Calculated properties

Crystal & Case & Theory & Remark & Square of the thickness-mode electromechanical coupling factor k$_t$ [%] \\
\hline
wurtzite Zn0.67Mg0.33O with Na on 8.33% of the cation sites and compensating vacancies on 4.17% of the O sites & stress-free, one quasi-random Zn28Mg16Na4O46 cell & DFT-LDA & not checked against measurements & 16.4 \\
(Sr, Ge)-codoped w-AlN with Sr on 25% and Ge on 25% of cation sites & zero external stress, random alloy modelled by one Al$_{24}$Sr$_{12}$Ge$_{12}$N$_{48}$ SQS & r²SCAN+rVV10 & this method missed its lab check & 1.8 \\
wurtzite ZnO doped with Sc (8.33% of cation sites), charge-compensated by cation vacancies (4.17% of cation sites) & zero external stress, random alloy modelled by one Zn$_{42}$Sc$_4$O$_{48}$ SQS & DFT-LDA & not checked against measurements; functionals disagree widely & 15.3 \\
wurtzite AlN with Ga on 4.17% of the cation sites and Gd on 4.17% of the cation sites & stress-free, one quasi-random Al44Ga2Gd2N48 cell & r²SCAN+rVV10 & this method missed its lab check & 6.8 \\
(Be, Ti)-codoped w-AlN with Be on 4.17% and Ti on 4.17% of cation sites & zero external stress, random alloy modelled by one Al$_{44}$Be$_2$Ti$_2$N$_{48}$ SQS & GGA-PBEsol & the same calculation in r2SCAN+rVV10 missed its lab check & 8.0 \\
Ca-substituted wurtzite ZnS (33.3% cation-site substitution) & zero external stress, random alloy modelled by one Zn$_{32}$Ca$_{16}$S$_{48}$ SQS & GGA-PBEsol & not checked against measurements & 16.8 \\